Computed values

Formula & Space group & Functional & Net moment [μB/atom] \\
\hline
IrTiZn$_2$ & Fm-3m & r2SCAN & 0.00 \\
In4SnBi4 & I4/m & r2SCAN+rVV10 & 0.00 \\
tetragonal TlInTe2 & I4/mcm & r2SCAN & 0.00 \\
Cs$_2$O$_{12}$Te$_3$Ti & R-3m & r2SCAN & 0.00 \\
O$_3$Sr & Aea2 & r2SCAN+rVV10 & 0.00 \\
AgSbSe$_3$ & C2/m & r2SCAN+rVV10 & 0.00 \\
AgCdInPo3 & C2221 & r2SCAN+rVV10 & 0.00 \\
Bi$_7$CrNi$_8$Y$_8$ & F-43m & r2SCAN & 0.00 \\
La2ZnNiO6 & P21/c & HSE06 & 0.00 \\
Ni$_4$Pt$_5$ & I4/mmm & r2SCAN & 0.53 \\
KO$_6$SbTe & Imma & HSE06 & 0.00 \\
As$_2$Rh$_4$Sr & P4$_2$/mnm & r2SCAN & 0.00 \\
NaLaScNbO6 & C2/m & HSE06 & 0.00 \\
MnAl6 & Cmcm & LDA & 0.00 \\
CrVO4-type O$_4$PTi & - & r2SCAN+U & 0.00 \\
Sn$_2$Te$_5$ & P1 & r2SCAN+rVV10 & 0.00 \\